First-principles data

compound, system, method, remark, result
Al–acac bond scission in Al(acac)(CH3)2* yielding Al(CH3)2* + acac* on Co(0001), acac: acetylacetonate, r²SCAN+rVV10//rev-vdW-DF2, this method puts whole depositions too far uphill, reaction energy (each species adsorbed separately) 0.58 eV
reaction HfCp(NH)Cl* → HfCpNCl* + H* on Hf/N-terminated HfN(100), -, rev-vdW-DF2, this method puts whole depositions too far uphill, reaction energy (each species adsorbed separately) 0.45 eV
clean m-HfO2(001), "etch step *HfCl2 + HCl(g) → *HfCl2-Cl + H (on 1 O), where Cl is shared with Hf (HCl splitting its H-Cl bond; once the site has reacted with 2 HCl), 1.06 nm² cell", HSE06-D3(BJ)//r²SCAN+rVV10, "not checked against measurements; the surface is metastable, as it has a lower form", reaction energy (from the separated reactants to the product) -1.09 eV
the reaction HCl* → Cl* + H* on Mo(321) precovered with 7.2 Cl per nm², 1.11 nm² cell, RPBE//rev-vdW-DF2, not checked against measurements, reaction energy (each species adsorbed separately) -1.52 eV
the reaction Al(Me-amd)I* → Al(Me-amd)* + I* on Al-terminated NiAl(100), "Me-amd: N,N'-dimethylacetamidinate", RPBE//rev-vdW-DF2, this method puts whole depositions too far uphill, reaction energy (each species adsorbed separately) 0.02 eV
the reaction Si2Cl6* → 2 SiCl3* on Ni-terminated δ-Ni2Si(100) (axes b < a < c) precovered with 13.4 Si per nm², 1.05 nm² cell, rev-vdW-DF2, not checked against measurements; the surface itself rearranges, reaction energy (each species adsorbed separately) -1.70 eV
formation of CCCHCC* and H* from CHCCHCC* on the Al/Co-terminated CoAl(110) slab with I preadsorbed at an areal density of 3.3 nm⁻², 0.91 nm² cell, r²SCAN+rVV10//rev-vdW-DF2, not checked against measurements; the slab's lower magnetic state isn't used, reaction energy (each species adsorbed separately) 0.16 eV
the reaction Al(CH2CHCH2)(CH3)* → Al(CH2CHCH2)* + CH3* on Al-terminated Ni2Al3(10-11), -, rev-vdW-DF2, this method puts whole depositions too far uphill, reaction energy (each species adsorbed separately) -0.20 eV
CH2C(CH)CH2* → CH2C(C)CH2* + H* on Al/Cu-terminated η2-CuAl(001) (axes b < c < a), -, rev-vdW-DF2, not checked against measurements, reaction energy (each species adsorbed separately) 0.63 eV
"H-transfer step from adsorbed CH3CHOH to the Pt(111) surface, CH3CHOH* → CH2CHOH* + H*", -, RPBE//rev-vdW-DF2, not checked against measurements, reaction energy (each species adsorbed separately) 0.04 eV
the reaction SiFI2* → SiI2* + F* on Si/Ti-terminated Ti5Si3(0001), -, RPBE//rev-vdW-DF2, not checked against measurements; the program warned about an electronic state, reaction energy (each species adsorbed separately) -1.04 eV
reaction cyclo[C(CH3)(NCH3)N(CH3)SiH]* → SiHN(C(CH3)(NCH3))(CH3)* on Ni(111), -, optB88-vdW//rev-vdW-DF2, not checked against measurements, reaction energy (each species adsorbed separately) -0.90 eV